Simulation summary

r²SCAN+rVV10 with HSE06 band edges predicts that cubic ZnSe (110) on a tetragonal Ga2AsP (100) [zincblende (110)] substrate, lattice match 3 (remark: this method missed its lab check) has a ΔEv (ZnSe relative to Ga2AsP) of -0.87 eV and a ΔEc (ZnSe relative to Ga2AsP) of -0.29 eV. HSE06 predicts that NiSi2(111)/Si(111) interface (type A) with interstitial O (1.95×10¹⁴ atoms/cm²) (remark: an idealized interface; the same calculation in r2SCAN failed its lab check) has a ΦBn of 0.77 eV and a barrier height for hole injection from the contact of 0.38 eV. r²SCAN+rVV10 predicts that tetragonal NbPd3 (112) deposited on monoclinic HfS3 (001) has a minimum interfacial distance of 2.48 Å and an interfacial dipole energy of -0.01 eV. r²SCAN with HSE06 band edges predicts that LaGa2 on SiGe(001) (remark: this method failed its lab check) has a ΦBn of 0.35 eV and a ΦBp of 0.68 eV. r²SCAN+rVV10 gives cubic BaF2 (111) deposited on cubic MgS (100) an ideal work of separation (W_sep) of 0.73 J m⁻², a minimum interfacial distance of 1.95 Å and an interfacial dipole energy of -1.39 eV. r²SCAN+rVV10 with HSE06 band edges predicts that a tetragonal ZrH2 (101)/trigonal CaMg2As2 (0001) Schottky contact (remark: this method failed a lab check: a barrier's change between two metals on one substrate) has a ΦBn of 0.65 eV and a ΦBp of 1.19 eV. r²SCAN+rVV10 predicts that tetragonal HfO2 (001) deposited on tetragonal LiOH (001) has an ideal work of separation (W_sep) of 0.66 J m⁻², a minimum interfacial distance of 1.62 Å and an interfacial dipole energy of 3.71 eV. r²SCAN predicts that NiSi2 on top of H-terminated diamond (111) has a specific interface energy γi of 0.13 J m⁻². r²SCAN with HSE06 band edges predicts that Ti3Au on top of O-terminated diamond (100) (remark: this method failed its lab check) has a ΦBn of 2.98 eV and a ΦBp of 2.32 eV. r²SCAN+rVV10 gives cubic InSb (110) deposited on tetragonal AgAlSe2 (101) an ideal work of separation (W_sep) of 0.60 J m⁻², a minimum interfacial distance of 2.63 Å and an interfacial dipole energy of -0.54 eV. r²SCAN+rVV10 predicts that monoclinic SrAl4O7 (100) deposited on tetragonal MgGeP2 (001) has an ideal work of separation (W_sep) of 1.04 J m⁻², a minimum interfacial distance of 1.82 Å and an interfacial dipole energy of -1.61 eV. r²SCAN+rVV10 gives hexagonal MoS2 (0001) deposited on tetragonal AgAlSe2 (103) an ideal work of separation (W_sep) of 0.23 J m⁻², a minimum interfacial distance of 2.91 Å and an interfacial dipole energy of -0.12 eV.